DFT results

[GGA-PBE] gamma-brass (Zn8Cu5), neutral Zn vacancy (12-fold site), 26-atom cell: mean outward NN displacement Δr around the defect = -0.105 Å, maximum host-atom displacement = 0.422 Å